Simulation summary

ordered PdSn0.5Si0.5 (Pmn2_1) | r²SCAN | atomic volume: 17.0 Å³/atom
CsAgCo2Br6 (C2/c) | r2SCAN+U+rVV10 | enthalpy of formation: -0.87 eV per atom
C22H26Cl2N6Pd (P-1) | r2SCAN+rVV10 | H–C nearest-neighbor distance: 1.08 Å | nearest-neighbour spacing d(N–N): 1.32 Å | N–C nearest-neighbor distance: 1.36 Å | nearest-neighbour spacing d(C–C): 1.39 Å | Pd–C nearest-neighbor distance: 2.03 Å | Pd–Cl nearest-neighbor distance: 2.33 Å
HfNiCuAl (P-6m2) | r²SCAN | average atomic basin volume of hafnium from Bader analysis: 13.8 Å^3 | average atomic basin volume of nickel from Bader analysis: 18.6 Å^3 | average atomic basin volume of copper from Bader analysis: 17.4 Å^3 | average atomic basin volume of aluminum from Bader analysis: 8.4 Å^3